Simulation summary

B2 GdAl, (110) surface, 7.6 Å slab
functional: MACE-MPA-0 (machine-learned potential)
surface energy: 1.0 J/m²